First-principles data

We ran DFT-r2SCAN on CaGeO3 (C2/c) and found that its hole effective mass m_h* at 31° from [100] is 1.5 mₑ, its m*_h,b is 5.5 mₑ and its hole mass 31° off the ab-plane normal is 11 mₑ.
We ran r2SCAN+rVV10 on C14H20O2 (P21/c) and found that its hole effective mass along the a axis is 0.94 mₑ.
When C11H14N4 (P-1) is calculated with r2SCAN+rVV10, the hole mass along an axis tilted 10° from [110] is 3.3 mₑ, the hole mass along an axis tilted 10° from [1−10] is 20 mₑ and the hole mass 9° off the ab-plane normal is 34 mₑ.
When NbIBrCl2 (Immm, No. 71) is calculated with r2SCAN+rVV10, the hole effective mass along the a axis is 6.0 mₑ and the hole effective mass along the c axis is 49 mₑ.
We ran r2SCAN+rVV10 on BaTm2Se4 (Pnma, No. 62) and found that its hole effective mass along the a axis is 0.33 mₑ, its hole effective mass along the c axis is 1.4 mₑ and its m*_h,b is 2.0 mₑ.
We ran r2SCAN+rVV10 on Li2Sn(BO3)2 (P-3, No. 147) and found that its effective hole mass parallel to the ab plane is 3.6 mₑ.
We ran DFT-r2SCAN on PaAmO4 (P4/mmm, No. 123) and found that its effective hole mass parallel to the ab plane is 3.2 mₑ and its hole effective mass along the c axis is 7.0 mₑ.
When CaGdAl3O7 (P21, No. 4) is calculated with DFT-r2SCAN, the hole effective mass along the a axis is 3.9 mₑ, the m*_h,b is 20 mₑ and the effective mass of holes along c* is 22 mₑ.
When NaCdGaF6 (P-31c, No. 163) is calculated with DFT-r2SCAN, the effective hole mass parallel to the ab plane is 4.1 mₑ and the hole effective mass along the c axis is 3.0 mₑ.
When KH2PO3S (Cm) is calculated with DFT-r2SCAN, the m*_h,b is 6.5 mₑ, the hole mass along an axis tilted 5° from [10−1] is 7.4 mₑ and the m*_h (∥ [101]) is 8.9 mₑ.
When Na2CuHgBr6 (P1, No. 1) is calculated with r2SCAN+rVV10, the hole mass along an axis tilted 11° from [011] is 4.2 mₑ, the hole mass along an axis tilted 17° from [11−1] is 13 mₑ and the hole mass along an axis tilted 15° from [1−11] is 17 mₑ.
When Cs2CoO3 (Cmce, No. 64) is calculated with r2SCAN+U, the hole effective mass along the a axis is 15 mₑ.
We ran r2SCAN+rVV10 on Cs2LiLuAs2 (Ibam, No. 72) and found that its hole effective mass along the a axis is 0.55 mₑ, its hole effective mass along the c axis is 0.82 mₑ and its m*_h,b is 18 mₑ.
We ran r2SCAN+rVV10 on Ga2Se2S (Imm2) and found that its hole effective mass along the a axis is 0.43 mₑ, its hole effective mass along the c axis is 2.1 mₑ and its m*_h,b is 9.3 mₑ.
When PrNdCl6 (P-6, No. 174) is calculated with r2SCAN+rVV10, the effective hole mass parallel to the ab plane is 3.7 mₑ and the hole effective mass along the c axis is 1.9 mₑ.
When Tl2Ca3Cl8 (C2/m, No. 12) is calculated with r2SCAN+rVV10, the hole effective mass m_h* at 11° from [100] is 1.6 mₑ, the hole mass 11° off the ab-plane normal is 2.5 mₑ and the m*_h,b is 6.6 mₑ.